Simulation summary

## t-Hf0.5Zr0.5O2:Ba (P42/nmc) with 3.12% Ba on the cation sublattice and 1.56% charge-compensating V_O on the O sublattice, Zr16Hf15BaO63 SQS supercell, one configuration, matched to the polar phase's (111) plane at -2% biaxial strain, own lowest-energy orientation
r2SCAN meta-GGA results
remark: the same calculation in r2SCAN+rVV10 missed its lab check; the tetragonal cell is distorted, and is tetragonal only on average
film energy relative to the polar orthorhombic phase (Pca2_1) film: 12.7 meV per formula unit

## vacancy-compensated Sr-doped Hf0.5Zr0.5O2 in the antipolar Pbca structure, 3.12% Sr on cation sites, 1.56% V_O on O sites, Zr16Hf15SrO63 SQS supercell, one configuration, matched to the polar phase's (001) plane at +2% biaxial strain, own lowest-energy orientation
r2SCAN meta-GGA results
remark: not checked against measurements
film energy relative to the polar orthorhombic phase (Pca2_1) film: -23.8 meV per formula unit

## lutetium-doped ZrO2, monoclinic P21/c polymorph, 6.25% cation-site substitution, 1.56% of O sites vacant as compensation, Zr30Lu2O63 SQS supercell, one configuration, matched to the polar phase's (111) plane at +2% biaxial strain, own lowest-energy orientation
r²SCAN+rVV10 results
remark: not checked against measurements
film energy relative to the polar orthorhombic phase (Pca2_1) film: -7.9 meV per formula unit

## tetragonal ZrO2:Ti (P42/nmc, Ti at 12.5% of cations), Zr28Ti4O64 SQS supercell, one configuration, matched to the polar phase's (111) plane at 0% biaxial strain, own lowest-energy orientation
DFT-LDA results
remark: the same calculation in r2SCAN+rVV10 missed its lab check
film energy relative to the polar orthorhombic phase (Pca2_1) film: 8.9 meV per formula unit

## P21/c-phase ZrO2 with an uncompensated oxygen-vacancy concentration of 3.12% of oxygen sites, constrained to polar-phase (111) (ε_biaxial = 0%), own most stable orientation, Zr32O62 per cell
HSE06 on r²SCAN+rVV10 geometries results
remark: not checked against measurements; the monoclinic phase is strongly distorted
film energy relative to the polar orthorhombic phase (Pca2_1) film: 23.5 meV per formula unit

## polar orthorhombic (Pca21) Hf0.5Zr0.5O2 with Er on 6.25% of the cation sites and compensating vacancies on 1.56% of the O sites, clamped to the polar phase's (001) plane at +2% biaxial strain, in its own lowest orientation, one quasi-random Hf15Zr15Er2O63 cell
HSE06 on r²SCAN+rVV10 geometries results
remark: not checked against measurements
film energy relative to the polar orthorhombic phase (Pca2_1) film: -13.4 meV per formula unit

## vacancy-compensated Y-doped HfO2 in the antipolar Pbca structure, 6.25% Y on cation sites, 1.56% V_O on O sites, Hf30Y2O63 SQS supercell, one configuration, matched to the polar phase's (111) plane at 0% biaxial strain, own lowest-energy orientation
DFT (PBEsol) results
remark: not checked against measurements
film energy relative to the polar orthorhombic phase (Pca2_1) film: -10.3 meV per formula unit

## scandium-doped HfO2, monoclinic P21/c polymorph, 12.5% cation-site substitution, 3.12% of O sites vacant as compensation, Hf28Sc4O62 SQS supercell, one configuration, matched to the polar phase's (001) plane at +2% biaxial strain, own lowest-energy orientation
DFT (PBEsol) results
remark: not checked against measurements
film energy relative to the polar orthorhombic phase (Pca2_1) film: -88.9 meV per formula unit

## zinc-doped Hf0.5Zr0.5O2, monoclinic P21/c polymorph, 3.12% cation-site substitution, 1.56% of O sites vacant as compensation, Zr16Hf15ZnO63 SQS supercell, one configuration, matched to the polar phase's (111) plane at +2% biaxial strain, own lowest-energy orientation
r2SCAN meta-GGA results
remark: not checked against measurements
film energy relative to the polar orthorhombic phase (Pca2_1) film: -15.2 meV per formula unit

## polar orthorhombic (Pca21) ZrO2 with Er on 6.25% of the cation sites and compensating vacancies on 1.56% of the O sites, clamped to the polar phase's (001) plane at +2% biaxial strain, in its own lowest orientation, one quasi-random Zr30Er2O63 cell
DFT-LDA results
remark: not checked against measurements
film energy relative to the polar orthorhombic phase (Pca2_1) film: -12.7 meV per formula unit

## vacancy-compensated La-doped Pca2₁ HfO2, La on 6.25% of cation sites and vacancies on 1.56% of O sites, Hf30La2O63 SQS supercell, one configuration, matched to the polar phase's (111) plane at +3% biaxial strain, own lowest-energy orientation
DFT (PBEsol) results
remark: not checked against measurements
film energy relative to the polar orthorhombic phase (Pca2_1) film: 0.0 meV per formula unit

## vacancy-compensated Sc-doped HfO2 in the antipolar Pbca structure, 6.25% Sc on cation sites, 1.56% V_O on O sites, Hf30Sc2O63 SQS supercell, one configuration, matched to the polar phase's (111) plane at +1% biaxial strain, own lowest-energy orientation
DFT-LDA results
remark: not checked against measurements
film energy relative to the polar orthorhombic phase (Pca2_1) film: -8.6 meV per formula unit